Formula & Case & Theory & Remark & Initial-state O 1s core-level shift (CLS) from the mean O binding energy in the defect-free film [eV] & O 1s binding energy shift in the initial-state approximation, relative to the same atom without the defect [eV] \\
\hline
amorphous In-Ga-Zn oxide (In:Ga:Zn = 1:2:1) & O atom (bonded to 1 In, 1 Ga and 2 Zn; 2.86 Å from the defect) at an O vacancy holding one H (charge +1; as H on metal; the missing O was bonded to 3 Ga; nearest metals Ga at 1.9 Å, Ga at 2.3 Å, Ga at 2.3 Å, Zn at 2.5 Å and Ga at 3.4 Å) & r²SCAN & not checked against measurements; a learned potential made the glass; without the cell's charged background, about 0.2 eV higher per unit of positive charge; with the core hole its sign may differ & 0.32 & 0.20 \\
am-InGaZnO₄ & O atom (bonded to 3 In and 1 Ga; to 2 In and 1 Ga without the defect; 3.15 Å from the defect) at interstitial H (charge -1; as H on metal; nearest metals Zn at 1.8 Å, In at 1.8 Å, In at 2.6 Å, In at 3.2 Å and Ga at 3.3 Å) & r²SCAN & not checked against measurements; a learned potential made the glass; usually not the lowest form at this charge; includes a lasting rearrangement of the glass; without the cell's charged background, about 0.2 eV higher per unit of positive charge; with the core hole its sign may differ & -0.07 & 0.11 \\
amorphous phase of In-Ga-Zn-O with 5:1:6 cation stoichiometry & O atom (bonded to 2 In and 1 Ga; 2.90 Å from the defect) at interstitial H (charge +1; as a hydroxyl; nearest metals In at 2.6 Å, In at 2.6 Å, In at 2.7 Å, In at 2.8 Å and Zn at 3.5 Å) & r²SCAN & not checked against measurements; a learned potential made the glass; includes a lasting rearrangement of the glass; without the cell's charged background, about 0.2 eV higher per unit of positive charge; with the core hole its sign may differ & -0.08 & 0.18 \\
amorphous In-Ga-O with In:Ga = 1:5 & O atom (of a hydroxyl; neighbours Ga at 1.86 Å (which has 4 O), Ga at 1.96 Å (5 O); H at 0.982 Å; 0.98 Å from the defect) at interstitial H (charge +1; as a hydroxyl; nearest metals Ga at 2.3 Å, Ga at 2.4 Å, Ga at 2.5 Å, Ga at 2.8 Å and Ga at 3.4 Å) & r²SCAN & not checked against measurements; a learned potential made the glass; includes a lasting rearrangement of the glass; without the cell's charged background, about 0.2 eV higher per unit of positive charge; with the core hole its sign may differ & 0.64 & 0.43 \\
amorphous phase of In-Ga-Zn-O with 2:1:2 cation stoichiometry & O atom (bonded to 1 In and 2 Zn; 3.11 Å from the defect) at an O vacancy holding one H (charge +1; as H on metal; the missing O was bonded to 3 In; nearest metals In at 2.1 Å, In at 2.1 Å, In at 2.6 Å, In at 3.3 Å and Zn at 3.5 Å) & r²SCAN & not checked against measurements; a learned potential made the glass; without the cell's charged background, about 0.2 eV higher per unit of positive charge; with the core hole its sign may differ & -0.08 & 0.05 \\
amorphous In-Ga-Zn oxide (In:Ga:Zn = 2:1:1) & O atom (bonded to 1 In, 1 Ga and 1 Zn; to 2 In, 1 Ga and 1 Zn without the defect; 2.84 Å from the defect) at an O vacancy (charge 0; the missing O was bonded to 3 In and 1 Zn; nearest metals Zn at 1.7 Å, In at 1.8 Å, In at 2.2 Å, In at 2.6 Å and Zn at 3.5 Å) & r²SCAN & not checked against measurements; a learned potential made the glass; with the core hole its sign may differ & -0.11 & 0.01 \\
amorphous phase of In-Ga-Zn-O with 2:2:1 cation stoichiometry & O atom (bonded to 2 In and 2 Zn; 3.61 Å from the defect) at interstitial H (charge -1; as a hydroxyl; nearest metals Zn at 2.5 Å, Ga at 2.5 Å, In at 2.8 Å, Zn at 2.8 Å and In at 3.0 Å) & r²SCAN & not checked against measurements; a learned potential made the glass; metals trap two of the electrons, and in HSE06 such forms are almost never as stable as charge +1; without the cell's charged background, about 0.2 eV higher per unit of positive charge; with the core hole its sign may differ & 0.17 & 0.07 \\
amorphous Ga-Zn-O with Ga:Zn = 2:1 & O atom (neighbours Ga at 1.86 Å (which has 4 O), Zn at 1.95 Å (5 O), Ga at 2.03 Å (4 O), Ga at 2.09 Å (5 O); 3.92 Å from the defect) at an O vacancy holding two H (charge 0; as two H on metals; the missing O was bonded to 3 Ga; nearest metals Ga at 1.9 Å, Ga at 2.0 Å, Ga at 2.4 Å, Ga at 3.3 Å and Ga at 3.4 Å) & r²SCAN & not checked against measurements; a learned potential made the glass; with the core hole its sign may differ & 0.15 & 0.51 \\
amorphous In-Ga-Zn oxide (In:Ga:Zn = 3:1:1) & O atom (bonded to 2 In, 1 Ga and 1 Zn; 2.64 Å from the defect) at an O vacancy holding one H (charge -1; as H on metal; the missing O was bonded to 2 In and 1 Zn; nearest metals In at 1.6 Å, In at 2.1 Å, In at 2.2 Å, Zn at 2.6 Å and Zn at 3.1 Å) & r²SCAN & not checked against measurements; a learned potential made the glass; it may ionize in a larger cell; metals trap two of the electrons, and in HSE06 such forms are almost never as stable as charge +1; without the cell's charged background, about 0.2 eV higher per unit of positive charge; with the core hole its sign may differ & -0.28 & 0.13 \\